According to PBEsol, a (100)-oriented slab of CuRhSr2O6 (thickness ~10 Å, C replacing the outermost O atoms) has a mean NN distance of 1.986 angstrom, a thickness t measured between outermost atomic centres of 11.17 angstrom and a first-neighbor distance from a substitutional site to the film's host atoms of 1.650 angstrom.
At the PBEsol level, the (110) surface of Ti2CrCo [Fm-3m] (4.2 Å film) shows a mean NN distance of 2.403 angstrom, a z_max − z_min of the slab's atomic positions of 2.203 angstrom and a shortest nearest-neighbor distance of 2.362 angstrom.
At the r2SCAN level, PdZrSc2(110) surface [P4/mmm] (7.0-Å-thick slab) shows a mean NN distance of 2.833 angstrom, a z_max − z_min of the slab's atomic positions of 4.562 angstrom and a shortest nearest-neighbor distance of 2.736 angstrom.
According to PBEsol, a (10-10)-oriented slab of PdCa3Ba (ca. 14 Å thick, in the ordered crystal's own setting, outermost Ba sites occupied by Eu) has a mean NN distance of 3.034 angstrom, a thickness t measured between outermost atomic centres of 11.07 angstrom and a first-neighbor distance from a substitutional site to the film's host atoms of 3.780 angstrom.
According to r2SCAN, SnV2O6(11-20) surface [P-31m] (9.7-Å-thick slab) has a mean NN distance of 1.837 angstrom, a z_max − z_min of the slab's atomic positions of 9.122 angstrom and a shortest nearest-neighbor distance of 1.662 angstrom.
According to PBEsol, Sn5In2(100) surface [Immm] (6.7-Å-thick slab) has a mean NN distance of 3.066 angstrom and a shortest nearest-neighbor distance of 3.013 angstrom.
At the HSE06 level, Bi2Te2Se(010) surface [P2_1/m] (8.7-Å-thick slab) shows a mean NN distance of 2.806 angstrom, a z_max − z_min of the slab's atomic positions of 8.800 angstrom and a shortest nearest-neighbor distance of 2.651 angstrom.
At the HSE06 level, Zn3BeTe4(100) surface [I-42m] (6.0-Å-thick slab) shows a mean NN distance of 2.437 angstrom, a z_max − z_min of the slab's atomic positions of 6.518 angstrom and a shortest nearest-neighbor distance of 2.350 angstrom.
According to r2SCAN, Zn4HgS4Se(100) surface [Imm2] (7.8-Å-thick slab) has a mean NN distance of 2.319 angstrom, a z_max − z_min of the slab's atomic positions of 6.508 angstrom and a shortest nearest-neighbor distance of 2.273 angstrom.
At the r2SCAN level, Pd2MgAs(001) surface [Cmcm] (10.8-Å-thick slab) shows a mean NN distance of 2.544 angstrom, a z_max − z_min of the slab's atomic positions of 9.750 angstrom and a shortest nearest-neighbor distance of 2.445 angstrom.
At the HSE06 level, K2PdCd2Cl8 [C2/m] (remark: doubtful: two programs disagree under PBEsol) shows a mean NN distance of 2.499 angstrom and a cell length a of 11.71 angstrom.
At the r2SCAN level, Mo5Nb2Ta(100) surface [I4/mmm] (4.5-Å-thick slab) shows a mean NN distance of 2.593 angstrom, a z_max − z_min of the slab's atomic positions of 2.347 angstrom and a shortest nearest-neighbor distance of 2.519 angstrom.
At the r2SCAN level, PdW4Ta5(101) surface [P4/mmm] (12.7-Å-thick slab) shows a mean NN distance of 2.704 angstrom, a z_max − z_min of the slab's atomic positions of 11.79 angstrom and a shortest nearest-neighbor distance of 2.591 angstrom.
At the HSE06+D3 level, a sheet of TiCl2 [Fmm2] (2 layers) shows a mean NN distance of 2.437 angstrom, a thickness t measured between outermost atomic centres of 9.624 angstrom and an average interlayer spacing of 6.472 angstrom.
At the HSE06 level, MnCaF6(100) surface [C2/m] (3.9-Å-thick slab) shows a mean NN distance of 1.852 angstrom, a z_max − z_min of the slab's atomic positions of 3.446 angstrom and a shortest nearest-neighbor distance of 1.755 angstrom.
According to r2SCAN, the (100) surface of Mn4RhCo3 [I4/mmm] (10.1 Å film) has a mean NN distance of 2.481 angstrom, a z_max − z_min of the slab's atomic positions of 8.349 angstrom and a shortest nearest-neighbor distance of 2.443 angstrom.
According to r2SCAN, Hg2Ca(11-20) surface [P6/mmm] (4.9-Å-thick slab) has a mean NN distance of 3.111 angstrom, a z_max − z_min of the slab's atomic positions of 2.784 angstrom and a shortest nearest-neighbor distance of 3.033 angstrom.
According to r2SCAN, Ga4CuNi2Y(11-20) surface [R-3m] (6.1-Å-thick slab) has a mean NN distance of 2.467 angstrom, a z_max − z_min of the slab's atomic positions of 4.406 angstrom and a shortest nearest-neighbor distance of 2.370 angstrom.
According to r2SCAN, Zn2Rh2Sr(100) surface [I4/mmm] (6.4-Å-thick slab) has a mean NN distance of 2.592 angstrom, a z_max − z_min of the slab's atomic positions of 4.301 angstrom and a shortest nearest-neighbor distance of 2.433 angstrom.
At the r2SCAN level, the (001) surface of LaPd4Ge2 [P42/mnm] (5.9 Å film) shows a mean NN distance of 2.571 angstrom, a z_max − z_min of the slab's atomic positions of 4.204 angstrom and a shortest nearest-neighbor distance of 2.470 angstrom.
At the PBEsol level, Sn6Co6Ti(10-11) surface [P6/mmm] (12.0-Å-thick slab) shows a mean NN distance of 2.543 angstrom, a z_max − z_min of the slab's atomic positions of 11.06 angstrom and a shortest nearest-neighbor distance of 2.301 angstrom.
At the PBEsol level, a (0001)-oriented slab of Co3Ti (thickness ~8 Å, Mn replacing the outermost Ti atoms) shows a mean NN distance of 2.393 angstrom, a thickness t measured between outermost atomic centres of 6.009 angstrom and a first-neighbor distance from a substitutional site to the film's host atoms of 2.341 angstrom.
According to HSE06, Ag2GeSSe2(010) surface [Cmc2_1] (3.6-Å-thick slab) has a mean NN distance of 2.314 angstrom, a z_max − z_min of the slab's atomic positions of 2.248 angstrom and a shortest nearest-neighbor distance of 2.131 angstrom.
At the PBEsol level, the (110) surface of FeNi2 [I4/mmm] (5.2 Å film) shows a mean NN distance of 2.430 angstrom, a z_max − z_min of the slab's atomic positions of 3.520 angstrom and a shortest nearest-neighbor distance of 2.420 angstrom.